Formula	Case	Functional	Remark	Stable charge across the gap of Si [e]
Si dangling bond (backed by three O) near the interface of SiO2 on Si(001) under 1.5% biaxial compression	3.3 Å into the amorphous SiO2 from interface 2	DFT-HSE06	one site in one model; shallow levels aren't counted	0.00